Computed values

Compound	Symmetry	Theory	Remark	Enthalpy of mixing ΔH_mix from the P4/mbm end members Tl3GeF7 and Tl3SiF7 [meV/atom]
Tl6SiGeF14	Cmmm	DFT-LDA	doubtful: it includes the strain energy of another functional's geometry	0.295